First-principles data

Compound	Symmetry	Method	Remark	Hole conductivity effective mass (directional harmonic mean) [m₀]
Cs2SrCdCl6	Fm-3m	r2SCAN	doubtful: two programs disagree under PBEsol	1.898
Cd3Mg3S2Se4	P3m1	r2SCAN	-	0.522